DFT results

r²SCAN run on GaCuC4PN3 (R3m) (remark: doubtful: the cell and its end members may not have kept one structure) finished: E_mix (ref. CuGaC4N4 and CuGaC4P4, both P-43m) = -33.15 meV atom⁻¹
r²SCAN run on GaCuC4P3N (R3m) (remark: doubtful: the cell and its end members may not have kept one structure) finished: E_mix (ref. CuGaC4N4 and CuGaC4P4, both P-43m) = -28.20 meV atom⁻¹